First-principles data

Within HISS, Bi5SbS2Te7 (Cm, no. 8) is found to have an electron band mass of 0.24 mₑ.
Within LDA, the intermetallic TiPtAu(110) surface (I4mm, no. 107) (7.1 Å film) (remark: doubtful: it includes the strain energy of another functional's geometry) is found to have a γ_surf of 2.03 J m-2.
the GeTe2(110) surface (I-42d, no. 122) (8.3 Å film) was studied in GW (G0W0@r2SCAN) (remark: doubtful), where its computed Eg^dir equals 0.727 eV.
Within r2SCAN, a P atom occupying a Te lattice site (P_{Te}) (site 3 of 3) in Sc5SiTe5 (P-1, no. 2) (1 in 15) is found to have an energy of substitution of 0.21 eV.
the Ti6NO2(11-20) surface (P-31m, no. 162) (5.1 Å film) was studied in r2SCAN, where its γ_surf equals 2.72 J m-2.
A (10-10) slab of calcium vanadium germanide (CaVGe3) (P6_3/mmc, no. 194) (21.3 Å film) was studied in HISS, where its DOS within ~0.2 eV of EF equals 0.248 states/eV per atom.
A neutral Ti-on-Mg antisite (Ti_{Mg}) (site 2 of 2) in magnesium titanium hydride (Mg7TiH16) (Fm-3m, no. 225) (24-atom cell) was studied in TPSS, where its DOS within ~0.4 eV of EF equals 0.129 states/eV per atom, its total magnetization of the cell equals 2.149 μ_B and its maximum local spin moment equals 0.716 μ_B.
Within r2SCAN, Ni5Cu4 (I4/mmm) (remark: doubtful) is found to have a magnetic moment of 0.28 Bohr magnetons per atom.